DFT results

According to DFT (PBEsol), BaMgS2O8 [R-3] (-1.2% biaxial strain in the (10-10) plane) (remark: without LO-TO splitting) has a highest Γ-point phonon frequency of 1148 cm-1.
At the GFN1-xTB (tight binding) level, SnSi6C [P-42m] shows an average volume per atom of 19.7 Å3/atom.
At the N12 level, monoclinic Na2HgSnSe2S2 [C2] (remark: doubtful: it includes the strain energy of another functional's geometry) shows a formation energy from the elements of -0.59 eV atom⁻¹.
At the LDA (VWN) level, tetragonal Zr2AgCd [P4/mmm] (same cell size and shape as Zr2AgZn) (remark: doubtful) shows a density of electronic states g(E) within roughly 0.2 eV on either side of the Fermi level of 1.103 states/eV per atom.